Calculated properties

the O$_{2}$ interstitial in melt-quenched amorphous InGaZnO$_{4}$ (quench rate: 3 K/ps) (void-adjacent site whose q = 0 configuration is triplet O$_{2}$ with neither O metal-bound) was studied in HSE06 (relaxed in HSE06) (remark: a learned potential made the glass; not checked against measurements, and a related check on crystals missed; one site in one model), where its effective correlation energy U equals 0.25 eV.